DD-r2SCAN gives migration of the Ge interstitial in cubic scandium(III) oxide (path: the lowest for long-range travel, charge +4) (remark: not checked against measurements) a diffusion barrier of 1.94 eV, a migration volume (positive if pressure raises the barrier) of 5.6 Å3, a dE_m/dε for in-plane biaxial strain, (001) plane (ε > 0 in tension, min. over orientations) of -287 meV/%, a dE_m/dε for in-plane biaxial strain, (001) plane (ε > 0 in tension, max. over orientations) of 65 meV/%, a (∂Em/∂ε)_min over orientations, uniaxial stress along [110], tension positive of -202 meV/% and a highest change in migration barrier per unit tensile strain over all orientations, uniaxial stress along [110] of 119 meV/%. r²SCAN gives vacancy-mediated Sb diffusion in cubic hafnium mononitride (space group Fm-3m) (occupying the N lattice site, associated with a missing N atom) (remark: not checked against measurements; activation energies built on it missed their lab check) a migration energy for three-dimensional diffusion of 3.21 eV and an E_saddle,max (solute hops) − E_min (solute–vacancy pair) of 3.05 eV. RPBE gives diffusion of the pair of substitutional F and a vacancy on N sites along the Σ3 (111)[1-10] symmetric tilt grain boundary in rock-salt TiN (remark: not checked against measurements) a migration barrier along [1-10] of 2.64 eV, a migration barrier along [11-2] of 2.64 eV, a lowest-direction migration energy relative to bulk of 0.02 eV and a migration barrier in the easiest direction minus the bulk's, plus the segregation energy of -0.26 eV. r²SCAN predicts that Nb migration by the vacancy mechanism in Ta2AlC (space group P63/mmc) (on Al's site, paired with a vacancy of Al) (remark: not checked against measurements; activation energies built on it missed their lab check) has an Em in the (001) plane of 1.34 eV and an E_saddle,max (solute hops) − E_min (solute–vacancy pair) of 1.34 eV. RPBE on r2SCAN geometries gives vacancy-mediated Be diffusion in cubic ScAl (space group Pm-3m) (occupying the Sc lattice site, associated with a missing Sc atom) (remark: not checked against measurements; the whole cell distorts, so it may depend on the cell's size; an upper bound; activation energies built on it missed their lab check) a migration energy for three-dimensional diffusion of 1.44 eV and an E_saddle,max (solute hops) − E_min (solute–vacancy pair) of 1.11 eV. PBEsol on r2SCAN geometries gives V migration by the vacancy mechanism in NiAl (space group Pm-3m) (on Ni's site, paired with a vacancy of Ni) (remark: not checked against measurements; an upper bound; activation energies built on it missed their lab check) a migration energy for three-dimensional diffusion of 2.74 eV and an E_saddle,max (solute hops) − E_min (solute–vacancy pair) of 2.28 eV. RPBE gives diffusion of the interstitial C along the Σ11 (113)[1-10] symmetric tilt grain boundary in fluorite NiSi2 (remark: not checked against measurements; some host atoms leave their sites in the lowest form) a migration barrier along [1-10] of 1.44 eV, a migration barrier along [33-2] of 1.55 eV, a lowest-direction migration energy relative to bulk of 0.99 eV and a migration barrier in the easiest direction minus the bulk's, plus the segregation energy of -0.90 eV. RPBE on r2SCAN geometries predicts that Cd migration by the vacancy mechanism in MoN (space group Pnma) (on Mo's site, paired with a vacancy of Mo, axes b < c < a) (remark: not checked against measurements; the perfect host can distort, which makes this less sure; a structure wasn't relaxed in its final electronic state; activation energies built on it missed their lab check) has a migration energy along [010] of 3.09 eV, an in-plane (100) migration barrier, upper bound of 3.19 eV, an upper bound on the migration barrier for three-dimensional diffusion of 3.52 eV and an E_saddle,max (solute hops) − E_min (solute–vacancy pair) of 0.30 eV. RPBE on r2SCAN geometries predicts that vacancy-mediated Sc diffusion in cubic niobium metal (space group Im-3m) (occupying the Nb lattice site, associated with a missing Nb atom) (remark: not checked against measurements) has a migration energy for three-dimensional diffusion of 0.64 eV, an E_saddle,max (solute hops) − E_min (solute–vacancy pair) of 0.25 eV and an impurity–vacancy binding energy (positive if attractive) of 0.48 eV. HSE06 gives migration of the Hf interstitial in anatase titania (path: the lowest for long-range travel, charge +4) (remark: not checked against measurements) a diffusion barrier of 2.12 eV, a migration volume (positive if pressure raises the barrier) of -2.8 Å3, a biaxial strain sensitivity of the activation energy for migration, (001) plane, tension positive of 17 meV/%, a (∂Em/∂ε)_min over orientations, uniaxial stress along [100], tension positive of -105 meV/% and a highest change in migration barrier per unit tensile strain over all orientations, uniaxial stress along [100] of 119 meV/%. optB86b-vdW on r2SCAN geometries predicts that Cu migration by the vacancy mechanism in RuSi (space group Pm-3m) (on Ru's site, paired with a vacancy of Ru) (remark: not checked against measurements; an upper bound; activation energies built on it missed their lab check) has a migration energy for three-dimensional diffusion of 3.38 eV and an E_saddle,max (solute hops) − E_min (solute–vacancy pair) of 1.72 eV. PBEsol gives diffusion of the interstitial H in bulk CoSi2 (remark: the same calculation in r2SCAN missed its lab check) a migration barrier Em of 0.30 eV.